* CSiV3 (110) (Cmcm), 8.6 Å film: PBEsol E_surf 3.3 J/m²
* AgAu2InMg2Y3 (110) (Amm2), 7.7 Å film: PBEsol E_surf 1.3 J/m²
* BaCa3OSb2 (I4mm): PBEsol elastic Debye temperature θ_D 264.8 K
* BaMg6Zn4 (P-6m2), neutral Mg interstitial, 33-atom cell: r2SCAN+SOC DOS within ~0.4 eV of E_F 0.352 states/eV per atom